Crystal  Symmetry  System  Method  Calculated band gap [eV]  expt.
HfSiO4  I41md  at p = 15 GPa  HSE06@PBE  5.41  HfSiO4 (amorphous) at ambient pressure: band gap = 6.0 eV